DFT results

When the (100) surface of MgZr₂In [I4/mmm, tetragonal] (4.4 Å thick film) is calculated with r2SCAN+SOC, the DOS within ~0.2 eV of E_F is 1.521 states/eV per atom.
When the (100) surface of TiPt5 [Cmmm] (7.7 Å film) is calculated with GGA-PBEsol, the DOS within ~0.2 eV of E_F is 0.830 states/eV per atom.
When the (100) surface of Au4CuGa [Cmmm] (8.3 Å film) is calculated with HISS+SOC, the DOS within ~0.2 eV of E_F is 0.246 states/eV per atom.
We ran HSE on TaV₅C₄ [C2/m, monoclinic] and found that its DOS within ~0.2 eV of E_F is 0.358 states/eV per atom.
When the (100) surface of VRh2Pt [Ama2] (4.3 Å film) is calculated with HISS, the DOS within ~0.2 eV of E_F is 0.800 states/eV per atom.
We ran BEEF-vdW on the (010) surface of Ba₃LaO₄ [C2/m, monoclinic] (3.8 Å thick film) and found that its DOS within ~0.2 eV of E_F is 0.417 states/eV per atom.
When the (100) surface of BaPdCuSb2 [P4/nmm] (9.3 Å film) is calculated with HSE, the DOS within ~0.2 eV of E_F is 0.333 states/eV per atom.
We ran r2SCAN+SOC on the (101) surface of Rh₄PtGa₅ [P4/mmm, tetragonal] (8.6 Å thick film) and found that its DOS within ~0.2 eV of E_F is 0.391 states/eV per atom.
We ran HSEsol on the (101̄0) surface of Ca₂LaGa₆ [P6/mmm, hexagonal] (12.7 Å thick film) and found that its DOS within ~0.2 eV of E_F is 0.639 states/eV per atom.
We ran r2SCAN+SOC on the (112̄0) surface of Sr₂IrZn [R3m, rhombohedral] (6.5 Å thick film) and found that its DOS within ~0.2 eV of E_F is 0.709 states/eV per atom.
We ran GGA-PBEsol on the (001) surface of Mn3P [Cmcm] (5.2 Å film) (remark: not the ground state; doubtful) and found that its DOS within ~0.2 eV of E_F is 1.018 states/eV per atom, its spin polarization ratio near the Fermi energy is -12.31 % and its maximum site-projected spin moment is 2.509 μB.
When the (110) surface of Sc₂IrCo [Fm3̄m, cubic] (11.1 Å thick film) is calculated with r²SCAN, the DOS within ~0.2 eV of E_F is 0.556 states/eV per atom, the spin polarization ratio near the Fermi energy is -15.04 % and the maximum site-projected spin moment is 1.526 μB.
We ran GGA-PBEsol on ZrTiPd [I4mm, tetragonal] and found that its DOS within ~0.2 eV of E_F is 0.780 states/eV per atom, its mean magnitude of the group velocity on the Fermi surface is 3.367 10⁵ m/s, its modulus of rigidity (Hill average) is 49.93 GPa, its VRH Young's modulus is 134.2 GPa, its elastic tensor component C11 is 215.1 GPa and its elastic tensor component C12 is 92.84 GPa.
We ran r²SCAN on the (100) surface of CrP2 [C2/m] (10.6 Å film) and found that its DOS within ~0.2 eV of E_F is 0.383 states/eV per atom.
When Sc₃RhNi₂Sn₃ [P6̄2m, hexagonal] is calculated with r2SCAN+rVV10, the DOS within ~0.2 eV of E_F is 0.364 states/eV per atom.
When a (100) thin film of Ta₄Cr (~7 Å thick ({210} of the parent cubic lattice), outermost Ta replaced by Hf) is calculated with SCAN+rVV10, the DOS within ~0.2 eV of E_F is 1.253 states/eV per atom.